Relaxed structures from a DFT study of an O vacancy near the interface of amorphous ZrO2 on amorphous Al2O3

They can include metastable forms and reference structures, such as a clean host or a free molecule. Learned potentials proposed many of the starting structures, and made any amorphous part.

A periodic cell (Al52O157Zr40, charge -1, net moment 1 μB), relaxed in r2SCAN:
249
Lattice="11 0 0 0 11 0 0 0 23.5601" pbc="T T T"
Al 7.727 5.674 -0.002
O 0.697 4.494 0.123
Al 3.277 7.12 0.062
Zr 0.017 6.538 0.162
Zr 4.607 2.254 0.437
Zr 1.092 9.445 0.377
O 9.594 3.085 0.502
O 3.721 5.389 0.522
O 7.092 7.223 0.536
O 2.289 0.132 0.568
Zr 8.104 1.793 0.822
Zr 4.452 9.978 1.022
O 10.088 8.26 1.057
Zr 8.036 8.892 1.07
O 1.675 7.528 1.236
O 4.369 7.756 1.395
O 8.575 10.934 1.411
O 7.428 4.937 1.616
O 0.822 1.917 1.658
O 6.29 9.796 1.728
Zr 5.331 5.772 1.885
O 4.327 1.06 1.992
O 4.979 3.663 2.009
O 10.224 5.834 2.104
Zr 10.971 3.788 2.163
O 0.76 9.754 2.39
O 6.924 1.616 2.562
O 3.322 9.856 2.692
Zr 2.045 0.571 2.772
O 1.604 4.293 3.04
Zr 10.619 7.995 3.082
O 8.466 8.918 3.119
Zr 2.937 7.901 3.205
O 3.905 6.117 3.351
O 6.614 6.652 3.384
Zr 7.352 10.776 3.407
Zr 8.238 5.277 3.457
Zr 5.14 2.385 3.613
O 9.459 3.528 3.572
O 1.244 6.977 3.866
O 3.228 1.622 4.09
O 8.996 0.625 4.264
O 6.912 3.881 4.262
O 9.359 6.903 4.394
O 0.938 0.676 4.475
O 6.054 9.562 4.46
Zr 2.6 4.994 4.599
O 4.36 3.916 4.715
Zr 7.428 7.916 4.886
O 10.926 8.901 4.963
O 6.429 1.41 5.102
Zr 8.335 2.433 5.072
O 3.378 8.372 5.102
O 1.735 3.388 5.601
Zr 10.37 10.762 5.586
O 7.494 5.936 5.735
O 8.528 9.474 5.727
Zr 2.286 1.399 5.976
Zr 5.764 4.76 6.042
Zr 10.85 7.1 6.105
Zr 4.706 9.41 6.126
O 4.108 0.384 6.184
O 10.16 5.081 6.246
O 1.567 5.911 6.194
O 10.006 1.859 6.318
O 4.135 5.944 6.464
O 6.417 8.266 6.636
O 7.702 3.387 6.748
O 1.24 10.854 6.804
O 4.824 3.24 7.213
Zr 0.712 4.097 7.226
Zr 5.673 1.37 7.386
O 7.707 0.765 7.53
O 1.057 8.079 7.487
Zr 8.487 5.16 7.567
Zr 7.724 9.67 7.59
Zr 2.841 6.898 7.727
O 9.451 7.151 7.669
O 9.864 10.376 7.67
O 1.633 2.351 7.875
O 3.679 8.76 7.949
O 5.736 10.318 7.888
O 6.406 5.223 8.024
Zr 9.445 1.554 8.325
O 10.008 3.697 8.436
Zr 0.713 9.87 8.494
O 1.537 5.428 8.576
O 3.869 0.951 8.719
Zr 5.092 4.125 9.117
O 6.103 2.281 9.221
O 8.049 8.825 9.37
O 0.05 0.847 9.502
O 4.11 6.034 9.461
Zr 4.267 10.062 9.54
O 8.58 5.527 9.61
Zr 2.272 1.776 9.751
O 3.205 3.639 9.888
Zr 9.484 7.365 9.888
O 2.165 10.384 9.901
O 8.793 2.25 10.131
O 0.011 8.74 10.081
O 2.27 7.43 10.3
Zr 2.071 5.349 10.532
O 6 10.762 10.513
O 0.802 3.705 10.624
Zr 9.626 4.018 10.661
O 5.746 3.953 11.071
O 10.723 6.05 11.088
Zr 4.508 7.238 11.106
Zr 5.97 1.713 11.172
Zr 7.657 9.757 11.193
Zr 10.084 0.77 11.435
O 3.956 1.412 11.362
O 3.809 9.086 11.439
O 8.609 7.88 11.635
Zr 1.578 8.987 11.571
O 1.407 1.441 11.699
O 7.957 0.678 12.039
O 6.259 6.601 12.134
O 8.309 4.493 12.221
O 3.284 5.954 12.209
O 10.202 2.703 12.269
Al 0.918 3.116 12.335
Al 6.577 4.822 12.303
O 10.931 10.111 12.342
Al 2.864 1.225 12.804
Al 10.821 6.286 12.865
O 1.175 7.468 13.032
O 6.401 2.308 13.099
Al 7.632 7.428 13.106
O 0.75 4.774 13.172
O 7.181 9.204 13.195
O 2.148 10.477 13.354
O 2.298 2.892 13.496
Al 8.073 1.48 13.635
O 9.18 6.362 13.718
Al 2.775 6.632 13.816
O 4.27 0.662 13.853
O 9.755 0.75 13.905
O 6.661 4.745 14.082
O 3.583 8.224 14.138
Al 0.32 10.725 14.052
Al 8.447 4.638 14.161
Al 3.593 10.04 14.416
Al 5.585 1.599 14.483
O 8.676 2.914 14.534
O 4.408 5.922 14.667
O 7.008 0.558 14.813
Al 1.566 4.087 14.793
Al 6.907 9.772 14.844
O 6.812 7.379 14.892
O 0.861 1.234 15.047
Al 10.243 2.16 15.095
O 1.972 5.837 15.24
Al 4.952 7.593 15.181
Al 5.43 4.682 15.323
O 5.219 9.532 15.423
O 10.848 9.688 15.408
O 10.868 3.873 15.474
O 5.197 2.902 15.617
O 8.248 9.229 15.869
O 3.048 10.784 15.945
O 8.45 5.265 15.989
O 2.397 3.197 16.148
Al 8.224 7.36 16.09
Al 2.197 1.343 16.197
O 10.001 7.12 16.396
O 9.68 1.272 16.532
Al 9.355 10.47 16.545
Al 10.258 5.215 16.601
Al 0.074 8.492 16.683
O 4.347 7.418 16.846
Al 2.256 6.26 16.978
O 5.872 4.949 17.08
Al 4.358 10.313 17.155
O 1.639 7.933 17.33
O 5.266 0.774 17.41
Al 5.503 2.443 17.352
Al 7.655 4.696 17.513
O 0.723 5.517 17.539
O 7.248 2.884 17.555
O 7.373 7.194 17.68
O 8.041 0.024 17.821
Al 8.528 1.702 17.759
O 10.363 9.723 17.822
O 2.466 1.551 17.914
Al 2.521 3.394 17.942
Al 5.631 7.658 18.001
O 9.584 4.385 18.107
O 3.195 5.192 18.051
O 5.567 9.386 18.195
O 2.99 10.077 18.383
O 4.392 3.186 18.595
Al 4.898 5.012 18.634
Al 2.143 8.665 18.869
Al 6.923 10.253 18.898
O 1.154 3.55 19.126
Al 0.142 5.056 19.211
O 9.132 2.083 19.341
O 7.618 5.141 19.258
Al 2.674 0.513 19.427
O 5.309 6.614 19.36
Al 10.687 10.384 19.432
Al 8.015 6.976 19.457
O 0.849 0.639 19.733
O 9.744 6.862 19.658
O 7.683 8.863 19.704
Al 8.804 3.86 19.784
O 0.689 8.994 19.842
O 1.131 6.246 20.148
O 3.051 7.922 20.155
O 6.687 0.438 20.268
Al 0.981 2.311 20.381
O 5.332 4.454 20.447
O 2.734 2.003 20.457
Al 3.964 3.218 20.558
Al 0.017 7.555 20.601
O 9.44 10.802 20.58
Al 8.246 1.296 20.719
O 10.251 4.257 20.739
O 3.732 10.639 20.748
Al 2.692 6.308 20.994
O 7.821 3.062 21.063
Al 5.713 6.094 21.18
O 7.257 6.97 21.17
O 2.964 4.52 21.326
Al 5.253 0.3 21.437
Al 7.235 8.703 21.405
Al 3.949 8.886 21.376
O 5.052 2.23 21.572
O 5.648 9.372 21.693
Al 6.353 3.472 21.847
O 4.309 6.952 21.933
O 0.411 2.396 22.083
O 0.048 8.062 22.305
Al 9.487 10.634 22.333
O 8.415 1.011 22.489
Al 10.317 3.845 22.545
O 6.364 5.079 22.6
O 1.929 6.338 22.636
O 8.382 9.286 22.602
O 9.382 5.489 22.945
O 3.089 8.921 23.025
Al 2.459 4.533 23.097
O 0.023 10.951 23.083
O 5.067 0.362 23.215
O 2.726 2.759 23.424
Al 1.234 1.516 23.487
O 6.549 2.708 23.501

A periodic cell (Al52O157Zr40, charge -2, net moment 2 μB), relaxed in r2SCAN:
249
Lattice="11 0 0 0 11 0 0 0 23.5601" pbc="T T T"
O 0.707 4.491 0.104
Al 3.276 7.123 0.068
Zr 0.035 6.551 0.156
Zr 4.621 2.239 0.439
Zr 1.108 9.452 0.386
O 9.603 3.071 0.493
O 3.727 5.398 0.525
O 6.991 7.207 0.45
O 2.308 0.145 0.56
Zr 8.128 1.757 0.828
O 10.154 8.319 1.008
Zr 4.486 9.96 1.032
Zr 8.041 8.769 1.142
O 1.705 7.527 1.221
O 4.373 7.764 1.393
O 8.575 10.905 1.421
O 0.839 1.922 1.646
O 7.42 4.964 1.572
O 6.305 9.779 1.745
Zr 5.351 5.802 1.878
O 4.369 1.057 1.998
O 4.985 3.667 1.988
O 10.273 5.829 2.094
Zr 10.983 3.795 2.154
O 0.783 9.779 2.385
O 6.972 1.657 2.585
O 3.332 9.867 2.688
Zr 2.063 0.58 2.76
O 1.615 4.274 3.062
Zr 10.554 8.009 3.058
Zr 2.91 7.922 3.209
O 8.513 9.017 3.187
O 3.905 6.148 3.349
Zr 8.317 5.381 3.358
O 6.636 6.731 3.352
Zr 7.384 10.791 3.397
O 9.473 3.57 3.547
Zr 5.164 2.415 3.606
O 1.228 6.998 3.886
O 3.253 1.625 4.089
O 6.91 3.955 4.213
O 9.01 0.699 4.26
O 9.376 6.946 4.429
O 0.948 0.723 4.459
O 6.063 9.597 4.462
Zr 2.619 5.022 4.589
O 4.37 3.937 4.701
Zr 7.438 7.954 4.894
Zr 8.321 2.517 5.012
O 10.932 8.946 4.973
O 6.432 1.483 5.147
O 3.391 8.419 5.091
Zr 10.377 10.797 5.549
O 1.787 3.42 5.646
O 7.497 5.998 5.734
O 8.508 9.567 5.725
Zr 2.293 1.424 5.96
Zr 5.803 4.779 5.996
Zr 10.896 7.155 6.088
Zr 4.721 9.466 6.109
O 4.108 0.437 6.232
O 1.604 5.946 6.184
O 10.016 1.952 6.286
O 10.191 5.159 6.28
O 4.17 5.969 6.446
O 6.441 8.314 6.65
O 7.721 3.466 6.712
O 1.254 10.882 6.789
O 4.849 3.291 7.204
Zr 0.735 4.151 7.234
Zr 5.695 1.421 7.431
Zr 8.49 5.246 7.546
O 1.079 8.106 7.48
O 7.745 0.815 7.641
Zr 7.746 9.709 7.591
O 9.891 10.462 7.628
Zr 2.886 6.923 7.709
O 9.404 7.266 7.68
O 1.549 2.343 7.913
O 3.701 8.793 7.884
O 5.764 10.36 7.889
O 6.428 5.299 7.998
Zr 9.526 1.625 8.25
O 10.01 3.752 8.44
Zr 0.736 9.884 8.476
O 1.524 5.485 8.563
O 3.932 1.037 8.796
Zr 5.108 4.221 9.069
O 6.166 2.403 9.215
O 4.099 6.068 9.434
O 10.97 0.758 9.541
O 8.265 9.172 9.474
Zr 4.295 9.979 9.549
O 8.584 5.571 9.599
Zr 2.311 1.793 9.748
O 3.222 3.665 9.805
Zr 9.471 7.434 9.918
O 2.181 10.421 9.856
O 8.913 2.212 10.135
O 0.011 8.758 10.068
O 2.271 7.485 10.271
Zr 2.175 5.399 10.503
O 5.903 10.926 10.526
Zr 9.635 4.077 10.63
O 0.827 3.791 10.661
Zr 5.773 1.83 11.131
O 5.66 4.01 11.084
O 10.649 6.101 11.122
Zr 4.549 7.392 11.09
Zr 7.306 9.606 11.214
O 3.826 1.562 11.435
Zr 10.16 0.874 11.472
O 8.486 7.858 11.621
Zr 1.576 8.984 11.569
O 3.696 9.176 11.556
O 1.344 1.471 11.725
O 8.13 0.482 11.96
O 8.285 4.466 12.188
O 3.224 5.966 12.214
O 6.241 6.567 12.205
O 10.214 2.731 12.286
Al 6.555 4.837 12.292
O 10.934 10.146 12.31
Al 0.921 3.192 12.353
Al 2.788 1.235 12.867
Al 10.794 6.302 12.89
O 6.455 2.171 13.023
Al 7.584 7.367 13.136
O 1.135 7.492 13.06
O 0.684 4.79 13.24
O 7.047 9.128 13.224
O 2.107 10.5 13.404
O 2.255 2.907 13.538
Al 8.095 1.382 13.565
O 9.132 6.342 13.725
O 4.254 0.646 13.846
Al 2.749 6.622 13.811
O 9.793 0.749 13.892
Al 8.429 4.58 14.141
O 6.645 4.661 14.066
Al 0.317 10.698 14.061
O 3.55 8.206 14.19
Al 3.57 10.024 14.421
Al 5.609 1.547 14.451
O 8.659 2.853 14.494
O 4.394 5.889 14.681
O 7.026 0.493 14.776
Al 1.537 4.082 14.833
O 6.782 7.324 14.936
Al 6.875 9.719 14.875
O 0.848 1.209 15.088
Al 10.225 2.13 15.107
Al 4.922 7.552 15.204
Al 5.421 4.646 15.311
O 1.961 5.826 15.256
O 10.821 9.654 15.406
O 10.845 3.831 15.508
O 5.198 9.507 15.46
O 5.212 2.859 15.577
O 8.237 9.181 15.865
O 8.436 5.218 15.986
O 3.043 10.77 15.953
Al 8.21 7.307 16.098
Al 2.191 1.322 16.218
O 2.392 3.181 16.169
O 9.989 7.082 16.397
O 9.638 1.225 16.522
Al 10.242 5.179 16.613
Al 9.337 10.424 16.551
Al 0.062 8.458 16.684
O 4.338 7.384 16.875
Al 2.247 6.235 16.991
O 5.863 4.895 17.074
Al 4.364 10.286 17.151
Al 5.492 2.422 17.328
O 1.631 7.91 17.327
O 5.261 0.754 17.372
Al 7.648 4.646 17.513
O 0.709 5.491 17.546
O 7.24 2.838 17.555
O 7.371 7.161 17.694
Al 8.505 1.646 17.769
O 10.354 9.691 17.826
O 8.029 10.965 17.832
O 2.454 1.526 17.931
Al 2.516 3.368 17.96
Al 5.631 7.634 18.017
O 9.573 4.34 18.105
O 3.184 5.169 18.068
O 5.573 9.363 18.212
O 2.995 10.054 18.38
O 4.381 3.152 18.577
Al 4.892 4.978 18.632
Al 2.149 8.642 18.86
Al 6.939 10.192 18.938
O 1.141 3.525 19.133
Al 0.13 5.037 19.221
O 9.139 2.03 19.339
O 7.615 5.096 19.255
Al 2.676 0.484 19.436
O 5.315 6.577 19.362
Al 10.685 10.35 19.442
Al 8.018 6.928 19.467
O 9.755 6.808 19.637
O 0.848 0.606 19.744
O 7.691 8.805 19.741
Al 8.804 3.812 19.78
O 0.692 8.959 19.823
O 1.14 6.217 20.143
O 3.058 7.9 20.143
O 6.698 0.406 20.271
Al 0.978 2.282 20.384
O 5.33 4.413 20.423
O 2.731 1.98 20.459
Al 3.963 3.192 20.566
Al 0.02 7.522 20.584
O 9.442 10.745 20.601
Al 8.264 1.245 20.732
O 10.238 4.236 20.738
O 3.739 10.617 20.742
Al 2.701 6.291 20.991
O 7.825 3.012 21.053
Al 5.707 6.048 21.174
O 7.266 6.907 21.179
O 2.974 4.505 21.325
Al 5.263 0.266 21.439
Al 3.955 8.86 21.373
Al 7.238 8.639 21.454
O 5.055 2.196 21.562
O 5.654 9.342 21.673
Al 6.364 3.417 21.844
O 4.316 6.93 21.919
O 0.417 2.387 22.081
O 0.043 8.039 22.27
Al 9.478 10.569 22.37
O 8.424 0.966 22.494
Al 10.323 3.843 22.549
O 6.352 5.024 22.574
O 1.94 6.334 22.628
O 8.376 9.227 22.645
O 9.383 5.492 22.945
O 3.102 8.913 23.012
Al 2.474 4.532 23.1
O 0.03 10.938 23.074
O 5.08 0.337 23.211
O 2.742 2.759 23.418
Al 1.244 1.514 23.482
O 6.564 2.663 23.495
Al 7.707 5.676 23.507

A periodic cell (Al52O157Zr40, charge -2, net moment 2 μB), relaxed in r2SCAN:
249
Lattice="11 0 0 0 11 0 0 0 23.5601" pbc="T T T"
O 0.704 4.486 0.099
Al 3.276 7.12 0.067
Zr 0.034 6.543 0.161
Zr 4.613 2.241 0.446
Zr 1.098 9.443 0.382
O 9.599 3.071 0.486
O 3.728 5.394 0.52
O 6.996 7.197 0.47
O 2.301 0.136 0.566
Zr 8.117 1.768 0.832
O 10.148 8.307 1.012
Zr 4.464 9.963 1.031
Zr 8.043 8.763 1.143
O 1.705 7.521 1.219
O 4.366 7.761 1.397
O 8.557 10.911 1.428
O 0.821 1.907 1.644
O 7.42 4.944 1.577
O 6.289 9.766 1.731
Zr 5.343 5.8 1.887
O 4.37 1.055 2.003
O 4.978 3.673 1.995
Zr 10.966 3.78 2.15
O 10.258 5.81 2.094
O 0.775 9.762 2.382
O 6.965 1.667 2.592
O 3.326 9.864 2.701
Zr 2.036 0.566 2.766
O 1.618 4.268 3.018
Zr 10.54 7.992 3.068
Zr 2.895 7.914 3.21
O 8.493 9.009 3.196
Zr 8.302 5.346 3.371
O 3.892 6.144 3.351
O 6.631 6.7 3.367
Zr 7.345 10.783 3.362
O 9.462 3.526 3.549
Zr 5.138 2.423 3.616
O 1.226 6.959 3.874
O 3.217 1.64 4.077
O 6.913 3.952 4.244
O 8.94 0.631 4.332
O 9.361 6.917 4.431
O 0.92 0.688 4.466
O 6.07 9.609 4.49
Zr 2.579 5.01 4.566
O 4.349 3.946 4.716
Zr 7.426 7.935 4.914
Zr 8.318 2.486 5.048
O 10.95 8.919 4.971
O 3.368 8.391 5.108
O 6.375 1.513 5.155
O 1.72 3.407 5.594
Zr 10.359 10.761 5.587
O 7.474 5.997 5.793
O 8.566 9.422 5.797
Zr 2.267 1.422 5.955
Zr 5.783 4.773 6.034
Zr 10.873 7.124 6.095
Zr 4.695 9.438 6.123
O 4.084 0.409 6.188
O 10.165 5.1 6.244
O 1.584 5.924 6.197
O 10.01 1.902 6.319
O 4.167 5.979 6.48
O 7.696 3.43 6.737
O 6.397 8.307 6.656
O 1.233 10.878 6.805
O 4.808 3.273 7.221
Zr 0.708 4.121 7.219
Zr 5.669 1.406 7.358
O 7.707 0.793 7.526
O 1.075 8.101 7.489
Zr 8.487 5.195 7.571
Zr 7.712 9.701 7.608
Zr 2.864 6.906 7.715
O 9.492 7.147 7.702
O 9.866 10.413 7.686
O 1.627 2.374 7.875
O 5.722 10.362 7.886
O 6.412 5.234 8.047
O 3.682 8.78 7.961
Zr 9.453 1.58 8.304
O 10.009 3.724 8.445
Zr 0.715 9.884 8.487
O 1.541 5.454 8.579
O 3.856 0.974 8.726
Zr 5.093 4.147 9.115
O 6.098 2.301 9.213
O 8.053 8.833 9.372
O 0.049 0.87 9.506
O 4.096 6.052 9.473
Zr 4.268 10.092 9.53
O 8.575 5.542 9.626
Zr 2.263 1.793 9.745
O 3.202 3.648 9.898
Zr 9.495 7.373 9.889
O 2.161 10.395 9.904
O 8.788 2.26 10.124
O 0.018 8.753 10.085
O 2.278 7.445 10.358
Zr 2.077 5.353 10.53
O 6.009 10.777 10.504
O 0.799 3.715 10.629
Zr 9.622 4.025 10.653
O 5.744 3.96 11.076
O 10.726 6.059 11.094
Zr 4.485 7.266 11.127
Zr 5.975 1.728 11.162
Zr 7.656 9.761 11.194
Zr 10.079 0.775 11.425
O 3.964 1.418 11.372
O 3.822 9.121 11.443
O 8.607 7.888 11.64
Zr 1.577 9.007 11.572
O 1.405 1.447 11.701
O 7.957 0.686 12.036
O 6.249 6.615 12.144
O 8.303 4.5 12.221
O 3.283 5.93 12.222
O 10.194 2.703 12.267
Al 0.909 3.12 12.335
Al 6.572 4.84 12.298
O 10.918 10.116 12.347
Al 2.863 1.231 12.801
Al 10.821 6.291 12.869
O 6.394 2.299 13.103
Al 7.63 7.435 13.105
O 1.173 7.471 13.05
O 0.732 4.77 13.184
O 7.179 9.209 13.201
O 2.141 10.476 13.348
O 2.289 2.893 13.498
Al 8.066 1.482 13.633
O 9.176 6.365 13.723
Al 2.767 6.626 13.817
O 4.251 0.667 13.872
O 9.745 0.749 13.914
O 6.658 4.751 14.077
O 3.588 8.218 14.128
Al 0.309 10.723 14.052
Al 8.442 4.638 14.15
Al 3.583 10.035 14.41
Al 5.579 1.594 14.49
O 8.671 2.916 14.535
O 4.404 5.925 14.681
O 7.007 0.556 14.816
Al 1.561 4.073 14.795
Al 6.907 9.773 14.847
O 6.811 7.376 14.895
O 0.854 1.225 15.05
Al 10.234 2.152 15.099
O 1.967 5.823 15.242
Al 4.953 7.593 15.181
Al 5.433 4.686 15.32
O 5.217 9.531 15.418
O 10.842 9.683 15.41
O 10.866 3.859 15.481
O 5.198 2.915 15.606
O 8.246 9.222 15.871
O 3.023 10.746 15.944
O 8.445 5.258 15.989
O 2.393 3.177 16.147
Al 8.223 7.35 16.09
Al 2.195 1.319 16.195
O 10.001 7.11 16.393
O 9.668 1.262 16.535
Al 9.354 10.46 16.547
Al 10.247 5.198 16.599
Al 0.071 8.484 16.682
O 4.366 7.439 16.851
Al 2.232 6.237 16.978
O 5.878 4.942 17.079
Al 4.364 10.289 17.139
O 5.238 0.775 17.33
Al 5.495 2.438 17.334
O 1.639 7.918 17.32
Al 7.657 4.674 17.514
O 0.706 5.502 17.541
O 7.241 2.863 17.562
O 7.385 7.191 17.688
O 8.041 0.002 17.832
Al 8.52 1.681 17.769
O 10.361 9.713 17.825
O 2.452 1.528 17.912
Al 2.519 3.37 17.94
O 3.19 5.183 18.038
Al 5.647 7.66 18.008
O 9.574 4.35 18.095
O 5.59 9.392 18.201
O 3.004 10.059 18.378
O 4.379 3.17 18.573
Al 4.893 5.002 18.624
Al 2.154 8.648 18.858
Al 6.958 10.213 18.933
O 1.149 3.535 19.121
Al 0.135 5.044 19.216
O 9.144 2.052 19.346
O 7.625 5.12 19.257
Al 2.678 0.492 19.425
O 5.316 6.602 19.352
Al 10.688 10.362 19.445
Al 8.027 6.949 19.464
O 9.762 6.822 19.639
O 0.852 0.616 19.738
O 7.704 8.826 19.738
Al 8.806 3.832 19.782
O 0.695 8.968 19.822
O 1.147 6.225 20.137
O 3.058 7.907 20.145
O 6.699 0.422 20.268
O 2.737 1.99 20.444
Al 0.983 2.292 20.377
O 5.329 4.432 20.413
Al 3.967 3.204 20.554
Al 0.029 7.53 20.586
O 9.445 10.762 20.603
Al 8.265 1.262 20.734
O 10.247 4.247 20.733
O 3.736 10.626 20.741
Al 2.703 6.296 20.993
O 7.83 3.03 21.059
Al 5.712 6.062 21.168
O 7.266 6.927 21.173
O 2.974 4.507 21.323
Al 5.26 0.277 21.437
Al 7.24 8.657 21.448
Al 3.955 8.869 21.372
O 5.057 2.207 21.554
O 5.654 9.354 21.668
Al 6.362 3.427 21.845
O 4.318 6.935 21.918
O 0.416 2.386 22.073
O 0.052 8.041 22.276
Al 9.472 10.581 22.37
O 8.414 0.975 22.497
Al 10.324 3.844 22.543
O 6.357 5.034 22.568
O 1.939 6.332 22.627
O 8.376 9.233 22.646
O 9.38 5.491 22.943
O 3.101 8.913 23.012
Al 2.471 4.528 23.098
O 0.024 10.94 23.079
O 5.065 0.344 23.209
O 2.735 2.753 23.419
Al 1.236 1.507 23.481
O 6.555 2.672 23.497
Al 7.708 5.667 23.518

A periodic cell (Al52O157Zr40, charge +2), relaxed in HSE06:
249
Lattice="11 0 0 0 11 0 0 0 23.5601" pbc="T T T"
O 0.748 4.475 0.136
Zr 0.067 6.52 0.125
Al 3.323 7.104 0.052
Zr 1.164 9.435 0.347
Zr 4.648 2.214 0.389
O 9.654 3.066 0.507
O 3.76 5.382 0.544
O 7.176 7.264 0.468
O 2.354 0.127 0.556
Zr 8.16 1.806 0.773
Zr 4.56 9.956 1.006
O 10.147 8.202 1.095
Zr 8.133 8.866 1.104
O 1.683 7.545 1.221
O 4.444 7.718 1.39
O 7.492 4.974 1.502
O 8.633 10.953 1.451
O 0.894 1.882 1.654
O 6.373 9.775 1.746
Zr 5.405 5.718 1.835
O 4.436 1.049 1.977
O 5.064 3.64 1.966
Zr 0.078 3.744 2.15
O 10.335 5.783 2.093
O 0.832 9.782 2.35
O 7.086 1.685 2.603
Zr 2.117 0.518 2.713
O 3.414 9.841 2.66
Zr 10.889 7.892 3.033
O 1.63 4.158 3.211
Zr 3.191 7.874 3.205
O 8.57 8.989 3.177
Zr 8.385 5.32 3.259
O 6.803 6.683 3.336
Zr 7.544 10.832 3.332
O 4.099 6.065 3.384
O 9.548 3.531 3.528
Zr 5.224 2.386 3.552
O 1.551 6.91 3.719
O 3.317 1.561 4.067
O 7.081 4.015 4.233
O 9.488 6.895 4.317
O 1.047 0.682 4.486
O 6.316 9.697 4.526
O 9.039 0.562 4.574
O 4.462 3.89 4.649
Zr 2.672 5.033 4.623
Zr 7.544 7.949 4.85
O 0.205 8.854 4.862
O 6.508 1.576 5.139
Zr 8.448 2.548 5.086
O 3.666 8.389 5.097
Zr 10.636 10.622 5.541
Zr 2.459 1.425 5.898
O 1.977 3.423 5.885
Zr 5.86 4.759 5.928
O 7.434 6.128 5.874
O 8.998 9.004 5.976
O 1.415 5.998 6.089
Zr 4.889 9.535 6.125
O 4.274 0.496 6.243
Zr 10.562 7.279 6.233
O 10.126 2.396 6.313
O 9.994 5.29 6.365
O 4.029 5.852 6.382
O 7.527 3.486 6.716
O 6.582 8.51 6.681
O 1.379 10.946 6.853
O 4.837 3.251 7.117
Zr 0.541 4.2 7.124
Zr 5.997 1.567 7.239
O 7.991 0.891 7.481
Zr 2.784 6.927 7.483
O 1.006 8.177 7.464
Zr 7.941 9.801 7.604
O 10.063 10.531 7.626
Zr 8.341 5.292 7.703
O 9.327 7.246 7.926
O 3.738 8.812 7.874
O 5.872 10.553 7.933
O 6.285 5.307 8.015
O 0.983 2.467 8.178
Zr 9.889 1.692 8.253
O 9.821 3.923 8.512
O 1.425 5.614 8.52
Zr 0.892 9.886 8.572
O 3.496 0.992 8.814
Zr 4.936 4.169 8.933
O 6.009 2.405 9.201
O 3.954 6.084 9.337
Zr 4.293 10.196 9.343
O 8.136 9.273 9.519
O 0.137 0.616 9.661
O 3.043 3.734 9.705
O 8.416 5.646 9.752
Zr 2.068 1.919 9.865
Zr 9.364 7.471 10.021
O 9.08 2.111 10.072
O 0.016 8.722 10.091
O 2.316 10.116 10.139
Zr 1.952 5.419 10.432
O 5.725 0.091 10.616
O 5.213 8.728 10.631
O 0.755 3.779 10.731
Zr 9.539 4.082 10.652
O 2.45 7.545 10.688
O 5.503 4.159 11.018
O 10.622 6.104 11.129
Zr 4.468 6.947 11.073
Zr 5.531 1.994 11.153
Zr 7.108 9.72 11.283
Zr 10.109 0.881 11.523
O 3.62 1.731 11.463
O 8.359 7.99 11.666
Zr 1.358 8.98 11.705
O 1.199 1.472 11.832
O 8.101 0.388 11.951
O 8.193 4.404 12.159
O 3.192 5.767 12.21
O 6.189 6.551 12.182
O 10.094 2.754 12.28
Al 6.502 4.812 12.282
Al 0.796 3.218 12.447
O 10.791 10.092 12.38
Al 2.672 1.28 12.935
Al 10.716 6.279 12.938
O 6.371 2.163 12.972
O 1.071 7.441 13.114
Al 7.494 7.391 13.159
O 6.838 9.148 13.203
O 0.573 4.789 13.294
O 2.075 10.434 13.319
Al 8.027 1.397 13.553
O 2.154 2.931 13.583
O 9.034 6.326 13.673
O 4.159 0.667 13.834
O 9.75 0.791 13.848
Al 2.727 6.556 13.799
O 6.581 4.677 14.044
O 3.575 8.206 13.958
Al 0.229 10.698 14.102
Al 8.354 4.581 14.171
Al 3.52 10.018 14.419
Al 5.529 1.552 14.471
O 8.585 2.852 14.492
O 4.356 5.923 14.639
O 6.956 0.499 14.719
Al 1.476 4.069 14.899
O 6.746 7.34 14.909
Al 6.796 9.738 14.877
O 0.805 1.183 15.071
Al 10.159 2.134 15.118
Al 4.883 7.579 15.154
Al 5.372 4.683 15.309
O 1.945 5.803 15.265
O 5.108 9.503 15.413
O 10.756 9.64 15.415
O 5.154 2.911 15.534
O 10.783 3.812 15.535
O 8.174 9.191 15.829
O 2.936 10.711 15.936
O 8.388 5.224 15.978
Al 8.169 7.317 16.099
Al 2.134 1.29 16.242
O 2.333 3.144 16.193
O 9.947 7.08 16.374
O 9.57 1.2 16.498
Al 10.189 5.181 16.631
Al 9.277 10.404 16.567
Al 0.024 8.448 16.697
O 4.329 7.413 16.83
Al 2.192 6.219 17.006
O 5.827 4.912 17.063
Al 4.308 10.285 17.132
O 5.185 0.78 17.15
Al 5.443 2.44 17.279
O 1.601 7.902 17.331
O 7.188 2.839 17.525
Al 7.607 4.642 17.515
O 0.66 5.491 17.554
O 7.347 7.174 17.691
Al 8.442 1.64 17.75
O 10.314 9.682 17.826
O 7.976 10.955 17.825
O 2.443 1.499 17.943
Al 2.506 3.345 17.973
Al 5.607 7.65 17.997
O 9.524 4.341 18.103
O 3.16 5.166 18.058
O 5.557 9.391 18.183
O 2.983 10.044 18.391
O 4.367 3.15 18.572
Al 4.868 4.985 18.624
Al 2.131 8.632 18.867
Al 6.933 10.163 18.953
O 1.138 3.523 19.136
Al 0.115 5.026 19.236
O 9.082 2.032 19.31
O 7.583 5.099 19.257
O 5.3 6.589 19.354
Al 10.68 10.354 19.424
Al 2.66 0.469 19.451
Al 8.002 6.918 19.469
O 9.736 6.795 19.667
O 0.839 0.602 19.759
Al 8.783 3.809 19.768
O 7.665 8.781 19.757
O 0.668 8.955 19.821
O 1.118 6.206 20.172
O 3.036 7.896 20.161
O 6.681 0.396 20.271
Al 0.982 2.282 20.383
O 5.321 4.416 20.425
O 2.735 1.97 20.46
Al 3.957 3.19 20.562
Al 0.007 7.522 20.592
O 9.426 10.757 20.565
Al 8.242 1.256 20.712
O 10.235 4.188 20.729
O 3.743 10.6 20.754
Al 2.689 6.284 20.991
O 7.811 3.017 21.053
Al 5.701 6.054 21.155
O 7.277 6.898 21.221
O 2.975 4.502 21.332
Al 5.263 0.254 21.429
Al 3.966 8.847 21.371
Al 7.252 8.639 21.476
O 5.043 2.207 21.591
O 5.663 9.331 21.708
Al 6.353 3.444 21.829
O 4.319 6.929 21.923
O 0.451 2.382 22.094
O 0.07 8.038 22.297
Al 9.534 10.608 22.312
O 8.472 0.991 22.484
Al 10.356 3.822 22.539
O 6.337 5.047 22.593
O 8.416 9.281 22.64
O 1.965 6.32 22.651
O 9.439 5.475 22.919
O 3.142 8.902 23.043
Al 2.504 4.518 23.098
O 0.074 10.918 23.065
O 5.119 0.333 23.205
O 2.774 2.75 23.434
Al 7.752 5.725 23.412
Al 1.282 1.501 23.471
O 6.583 2.672 23.485
